DFT results

Calculations on N_O in KBaYSi2O7 in P2_1/c, #14 (4e site (0.18, 0.7, 0.76)) with r2SCAN with HSE06 band edges (remark: further charges may be stable) yield a no. of unpaired electrons for defect charge 0 of 1 and a no. of unpaired electrons for defect charge -1 of 0.00.